Simulation summary

Compound	Case	Functional	Remark	O 1s core ionization energy (relative to the vacuum level of the surface with no adsorbate, calibrated using one experimental peak) [eV]	XPS chemical shift of O 1s from the substrate component [eV]	Initial-state term of ΔEB(O 1s) relative to the substrate line [eV]	Final-state contribution to the O 1s core-level shift relative to the substrate peak [eV]
dried amorphous SiO2, with strained, exposed Si and 1.4 free OH per nm²	O atom (bonded to C and Si, and to Si of the surface) of intact adsorbed Si(OEt)4, coverage 0.69 per nm²	r2SCAN ΔSCF on r2SCAN+rVV10 geometries	its lab check passed, but had no case like this; one small patch, and a learned potential made the glass; the surface is metastable, as it has a lower form; at best metastable, as a reacted form is lower	539.84	1.68	2.05	-0.37